Q: What does r2SCAN meta-GGA give for Ar trapped at a vacancy of Al in IrAl [Pm-3m] (Ar next to 8 Ir and 6 Al) (remark: the real crystal is probably full of vacancies, unlike this ideal one)?
A: The shortest argon-iridium distance is 2.74 Å, the shortest argon-aluminum distance is 2.99 Å and the Ar–vacancy distance (vacancy on the nearest ideal Al site) is 0.00 Å.